[OFR2] ZrV2S4 (Cm), on the lattice of ZrV2Se4: highest spin moment of any atom = 2.376 μ_B
[HSE06 hybrid DFT] vanadium monoselenide (VSe) (Cmcm, orthorhombic): highest spin moment of any atom = 2.506 μ_B
[vdW-DF2] SrCrO₂ (P4/mmm, tetragonal), +2% (100) biaxial strain: highest spin moment of any atom = 3.152 μ_B
[HSE06 hybrid DFT] KMnBiCl₆ (P312, trigonal), AFM, alternating (101̄1) planes: highest spin moment of any atom = 4.577 μ_B
[HSE06 hybrid DFT] VSnS₂Se₂ (C2/m, monoclinic): highest spin moment of any atom = 1.366 μ_B
[HSE06 hybrid DFT] MnGeSe4 (C2/m), spins alternating (010) planes: highest spin moment of any atom = 3.702 μ_B
[AM05+U] BaVO₃ (P2₁/m, monoclinic): highest spin moment of any atom = 1.034 μ_B
[HSE06 hybrid DFT] MnF3 (C2/c), spins parallel: highest spin moment of any atom = 3.911 μ_B; vs expt.: MnF3 (monoclinic, C2/c): ordered moment = 4 μB (for Mn, neutron diffraction)